Computed values

HSE run on Mg₂Cd₅ZnS₈ in Cm, no. 8, neutral sulfur monovacancy (site 6 of 8), 32-atom supercell, referenced to the pure elements finished: defect formation energy = 3.5 eV
rVV10 run on WPd₁₂In₃ in P4/mmm, no. 123, neutral palladium monovacancy (site 3 of 5), 32-atom supercell, referenced to the pure elements (remark: doubtful: it includes the strain energy of another functional's geometry) finished: defect formation energy = 1.0 eV
r²SCAN run on ScS in P63/mmc, (10-10) surface, 6.1 Å film finished: electronic density of states near the Fermi level (within about 0.2 eV) = 0.503 states/eV per atom
r2SCAN+rVV10 run on Sn₆Te₇S₂ in P1, no. 1 finished: density = 6.143 g/cc, average nearest-neighbor distance = 2.845 angstrom, unit-cell edge length a = 7.211 angstrom, unit-cell edge length b = 7.227 angstrom, c = 10.21 angstrom, average bond length from Te to its 3 closest atoms = 2.986 angstrom
AK13 run on Be6NiO8 in Fm-3m finished: computed band gap = 2.3 eV
HSE12 run on Sr₂AgZn(110) surface in P4/mmm, no. 123, 5.4 Å thick film (remark: doubtful: it includes the strain energy of another functional's geometry) finished: surface energy γ = 0.5 J/m2
HSE12s run on RbAlO₂(110) surface in I-42d, no. 122, 15.8 Å thick film finished: computed direct gap E_g,dir = 4.581 eV
r²SCAN run on AgSnBi in F-43m, no. 216, neutral interstitial tin, 24-atom supercell, referenced to the pure elements finished: defect formation energy = 1.4 eV
rev-vdW-DF2 run on W₂S₃Te in P3m1, no. 156, phosphorus on the sulfur site (site 2 of 6), sublattice concentration 1/18 finished: substitutional energy = 1.4 eV
B3PW91 run on α-quartz SiO₂ finished: computed largest spacing between adjacent energy levels near the Fermi level = 8.063 eV, computed occupied-unoccupied gap = 8.063 eV [measured: band gap = 8.9 eV (α-quartz)]
BEEF-vdW run on YSc4AlN6 in C2/m, neutral Sc vacancy (site 2 of 2), 36-atom cell (remark: doubtful) finished: net spin magnetisation per cell = 0.939 μ_B
r²SCAN run on Al₃AsSb₂ in P6₃mc, no. 186, neutral aluminum monovacancy (next to 3 As and 1 Sb), calculated in a cell of 48 atoms (remark: doubtful: the moment doesn't fit the electron count, so bands are partly filled on this k-mesh) finished: computed largest spacing between adjacent energy levels near the Fermi level = 0.270 eV, computed occupied-unoccupied gap = 0.000 eV